Computed values

When the (100) surface of Ir5Rh4 (I4/mmm) (12.1 Å film) is calculated with r2SCAN+SOC (remark: doubtful: it includes the strain energy of another functional's geometry), the surface energy σ is 2.79 J/m².

We ran r2SCAN on the (100) surface of NbPt2 (Immm) (7.0 Å film) and found that its surface energy σ is 2.40 J/m².

We ran HSE12s on the (010) surface of Ag3Zn2F8 (C2/m) (9.6 Å film) (remark: doubtful: it includes the strain energy of another functional's geometry) and found that its surface energy σ is 0.25 J/m².

We ran PET-MAD-S 1.6 (machine-learned potential) on a (101̄0)-oriented Sr₂Cu₃Al₆ surface (P6̄2m) (thickness t = 6.7 Å) and found that its surface energy σ is 0.97 J/m².

We ran r2SCAN+D3(BJ)-ATM on a (101)-oriented La₂Pt₂Au surface (P4/mbm) (thickness t = 12.1 Å) (remark: doubtful: it includes the strain energy of another functional's geometry) and found that its surface energy σ is 1.27 J/m².

When the (001) surface of Mg2LaY2 (Cmcm) (11.0 Å film) is calculated with PET-OMat-S (machine-learned potential), the surface energy σ is 0.76 J/m².

We ran PET-MAD-S 1.6 (machine-learned potential) on the (100) surface of NiTi (P21/m) (11.3 Å film) and found that its surface energy σ is 2.40 J/m².

When a (112̄0)-oriented RbLuO₂ surface (P6₃/mmc) (thickness t = 8.5 Å) is calculated with BEEF-vdW (remark: doubtful: it includes the strain energy of another functional's geometry), the surface energy σ is 0.89 J/m².

When a (100)-oriented InAl₅As₆ surface (C2) (thickness t = 18.3 Å) is calculated with HSEsol (remark: doubtful: it includes the strain energy of another functional's geometry), the surface energy σ is 0.88 J/m².

When the (001) surface of Au3InSbBi (P21/m) (8.8 Å film) is calculated with PBEsol, the surface energy σ is 0.47 J/m².

We ran PBEsol+D3(BJ) on a (112̄0)-oriented ordered Na₀.₅Li₀.₅BeP surface (P3̄m1) (thickness t = 3.6 Å) (remark: doubtful: it includes the strain energy of another functional's geometry) and found that its surface energy σ is 1.08 J/m².

We ran r2SCAN on a (112̄0)-oriented hexagonal tantalum disilicide surface (thickness t = 7.9 Å) and found that its surface energy σ is 2.34 J/m².

When a (010)-oriented Sc₂SbBi surface (Pbcm) (thickness t = 10.8 Å) is calculated with PET-OMat-S (machine-learned potential), the surface energy σ is 0.71 J/m².

When the (010) surface of Au6Ag5Ge (C2/m) (4.3 Å film) is calculated with r2SCAN, the surface energy σ is 1.07 J/m².

We ran PBEsol on a (110)-oriented TaPt₈ surface (I4/mmm) (thickness t = 5.9 Å) and found that its surface energy σ is 2.04 J/m².

When a (101̄0)-oriented Ni₅Al surface (P6̄2m) (thickness t = 14.9 Å) is calculated with PBEsol, the surface energy σ is 2.80 J/m².

We ran LDA on a (001)-oriented LaNiGe₂ surface (Cmcm) (thickness t = 6.3 Å) (remark: doubtful: it includes the strain energy of another functional's geometry) and found that its surface energy σ is 1.44 J/m².

We ran rVV10 on a (0001)-oriented CoNi₂ surface (P3̄m1) (thickness t = 18.0 Å) (remark: doubtful: it includes the strain energy of another functional's geometry) and found that its surface energy σ is 2.05 J/m².

When a (112̄0)-oriented rhombohedral barium bismuthate surface (thickness t = 6.2 Å) is calculated with HSE06, the surface energy σ is 0.59 J/m².

We ran optB88-vdW on a (112̄0)-oriented Pt₂CuZn surface (R3̄m) (thickness t = 6.9 Å) (remark: doubtful: it includes the strain energy of another functional's geometry) and found that its surface energy σ is 1.79 J/m².

We ran r2SCAN+rVV10 on a (111)-oriented YGa₃ surface (Pm3̄m) (thickness t = 14.6 Å) (remark: doubtful: it includes the strain energy of another functional's geometry) and found that its surface energy σ is 1.11 J/m².

When a (112̄0)-oriented ordered Rb₀.₅Na₀.₅PbAs surface (P3m1) (thickness t = 4.3 Å) is calculated with MS1 (remark: doubtful: it includes the strain energy of another functional's geometry), the surface energy σ is 0.30 J/m².

When a (112̄0)-oriented ordered Cd₀.₈Zn₀.₂S₀.₂Se₀.₈ surface (R3m) (thickness t = 4.2 Å) is calculated with PET-MAD-S 1.6 (machine-learned potential), the surface energy σ is 0.31 J/m².

When a (100)-oriented NiAl₂ surface (I4/mmm) (thickness t = 6.0 Å) is calculated with LDA (remark: doubtful: it includes the strain energy of another functional's geometry), the surface energy σ is 1.70 J/m².